DD-RSH-CAM run on CuBSe2 in Pna21, Se vacancy, site 4a at 0.11 0.14 0.61 (remark: further charges may be stable) finished: trap level Et − Ev (−/2−) = 1.43 eV, trap depth Ec − Et (−/2−) = 1.44 eV
r²SCAN with HSE06 band edges run on celestine (strontium sulfate) in Pnma, C_{O} center, site 4c at 0.41 0.25 0.91 finished: 0–0 transition energy for electron capture starting from charge state -1 = 3.06 eV, relaxation energy E_rel (electron capture, initial charge -1) = 1.33 eV, mean energy of the phonons coupled to electron capture by a center of charge -1 = 75 meV, lower-bound estimate of the Huang–Rhys parameter S for electron trapping in charge state -1 = 17.8, classical ΔEb for nonradiative electron capture at charge -1 = 0.56 eV, Eem (radiative e⁻ capture, initial charge -1) = 1.73 eV
HSE06 run on cuprite cuprous oxide, F_{O} center finished: 300 K emission peak width (FWHM) for capture of a CBM electron by the 0 charge state = 0.20 eV
r2SCAN run on monoclinic gadolinium oxide, (1 0 0) face, terminated by a half layer of O over GdO finished: outward relaxation of surface O atoms relative to the slab center = -0.38 Å
r²SCAN+rVV10 run on MgCd7Te8 in F-43m, (1 1 0) face, terminated by a half layer of Cd4Te4 over MgCd3Te4 finished: theoretical band gap energy at the crystal face = 1.37 eV
r²SCAN with HSE06 band edges run on MgZn3S4 in I-42m, interstitial S, in the growth that favours it most finished: defect formation energy of the +2 charge state for EF at the valence band edge = 1.06 eV, defect formation energy of the +1 charge state for EF at the valence band edge = 1.33 eV, defect formation energy of the 0 charge state for EF at the valence band edge = 1.88 eV, defect formation energy of the -2 charge state for EF at the valence band edge = 8.60 eV
r²SCAN+U run on Fe2ScF9 in P-3m1, (0001) face, terminated by a half layer of F over Fe finished: m_loc of the uppermost Fe sites = 3.80 Bohr magnetons
r²SCAN with HSE06 band edges run on ZnBe3Te4 in P-43m, Tb_{Zn} center, in the growth that favours it most finished: defect formation enthalpy with the Fermi energy at midgap = 2.79 eV